crystal & symmetry & case & theory & heat of formation [eV atom⁻¹] \\
\hline
monoclinic intermetallic Nb8W2Mo & C2/m & - & r²SCAN & -0.04 \\
rhombohedral Er2CO & R-3m & - & r²SCAN & -2.03 \\
triclinic Sc8Al24(CN)N31 & P1 & spin polarisation off & r²SCAN & -1.50 \\
tetragonal AgInGeS4 & I-4 & - & r2SCAN+rVV10 & -0.50 \\
cubic intermetallic Ti2NbZn & Fm-3m & - & r²SCAN & -0.05 \\
hexagonal K2Ca2Si2O7 & P63/mmc & - & r2SCAN+rVV10 & -2.94 \\
cubic NaCa4B3N6 & Im-3m & - & r²SCAN & -1.29 \\
rhombohedral Sc7In24GaS48 (scandium indium gallium sulfide) & R3 & - & r2SCANh & -1.07 \\
tetragonal BaSr2GaO4F & I4/mcm & - & r²SCAN & -3.05 \\
hexagonal intermetallic Hf3Ni3Zn2 & P63/mcm & - & r²SCAN & -0.44 \\
monoclinic Cu2ZnGeTe2S2 & C2 & - & r2SCAN+rVV10 & -0.35 \\
Be8Si8Sb15Te & C2 & - & HSEsol & 0.04 \\
half-Heusler MnIrSb & F-43m & - & r²SCAN & -0.39 \\
hexagonal Nb3GaC2 (niobium gallium carbide) & P63/mmc & - & r2SCAN+rVV10 & -0.66 \\
orthorhombic intermetallic Ho6Cu2Al & Immm & - & r²SCAN & -0.25 \\
Co13Cu2 & P-1 & - & r²SCAN & 0.06 \\
hexagonal ScPdGe (scandium palladium germanide) & P-62m & - & r2SCAN+rVV10 & -0.99 \\
Ba2Pt4As2P & I-4m2 & - & r²SCAN & -0.91 \\
hexagonal intermetallic Ca2MgAg3 & P63/mmc & - & r²SCAN & -0.25 \\
hexagonal intermetallic BaPt3Cu2 & P6/mmm & - & DFT-LDA & -0.49 \\
Fe3GaGe2 & P6/mmm & - & r²SCAN & -0.08 \\
orthorhombic AcTe3 (actinium telluride) & Cmcm & - & rev-vdW-DF2 & -1.09 \\
monoclinic Ag2Al2SeS3 & C2 & - & HSE & -0.87 \\
orthorhombic Nb3N2 (niobium nitride) & Immm & - & r²SCAN & -1.07 \\